Calculated properties

We ran PBEsol on one Mn adatom on strained Mo(110) (ε_xx = ε_yy = +1.5%) (remark: the same calculation in r2SCAN+rVV10 missed its lab check on metal adatoms) and found that its E_ads (vs. isolated atom, negative = bound) is -3.702 eV.
When one Ag atom adsorbed on clean p(2×2)-reconstructed Si(100) with asymmetric dimers is calculated with rev-vdW-DF2 (remark: the same calculation in r2SCAN+rVV10 missed its lab check on metal adatoms), the E_ads (vs. isolated atom, negative = bound) is -2.393 eV.
We ran rev-vdW-DF2 on a single Zn adatom on clean InP(110) (remark: the same calculation in r2SCAN+rVV10 missed its lab check on metal adatoms; the adatom is metastable, as it's lower once it enters or rearranges the surface) and found that its E_ads (vs. isolated atom, negative = bound) is -0.750 eV.
When a V adatom on Pd(111) is calculated with RPBE (remark: the same calculation in r2SCAN+rVV10 missed its lab check on metal adatoms; functionals disagree on its spin; the slab's magnetism may be an artefact), the E_ads (vs. isolated atom, negative = bound) is -4.203 eV.
When a Bi adatom on Au(111) is calculated with PBEsol (remark: the same calculation in r2SCAN+rVV10 missed its lab check on metal adatoms), the E_ads (vs. isolated atom, negative = bound) is -3.346 eV.
When a single Al adatom on Al(111) with Pd in a quarter of its top layer is calculated with PBEsol (remark: the same calculation in r2SCAN+rVV10 missed its lab check on metal adatoms; the added element's arrangement is assumed), the E_ads (vs. isolated atom, negative = bound) is -3.569 eV.
We ran rev-vdW-DF2 on a single Ni adatom on monolayer 1T-SnS2 (remark: the same calculation in r2SCAN+rVV10 missed its lab check on metal adatoms; the program warned about an electronic state) and found that its E_ads (vs. isolated atom, negative = bound) is -4.653 eV.
We ran r²SCAN+rVV10 on a single Mn adatom on monolayer WS2 under 1.5% of biaxial tension (remark: this method missed its lab check on metal adatoms; may depend on the cell and k-mesh; functionals disagree on its spin) and found that its E_ads (vs. isolated atom, negative = bound) is -0.719 eV.